{"formula": "amorphous InGaZnO4 of low density (4.75 g/cm³)", "case": "In atom (bonded to 4 O; 3.24 Å from the defect) at interstitial H (charge +1; as a hydroxyl; nearest metals Zn at 2.5 Å, In at 2.6 Å, Zn at 2.6 Å, In at 2.8 Å and In at 3.0 Å)", "xc": "r²SCAN", "remark": "not checked against measurements; a learned potential made the glass; without the cell's charged background, about 0.2 eV higher per unit of positive charge; with the core hole its sign may differ", "initial-state In 1s core-level shift (CLS) from the mean In binding energy in the defect-free film [eV]": 0.62, "In 1s BE shift (initial state only, same atom, defective minus pristine) [eV]": 0.18}